Computed values

PET-OMat-S (machine-learned potential) gives tetragonal Nb2Cu (P4/mmm, No. 123) a bulk modulus of 145 GPa.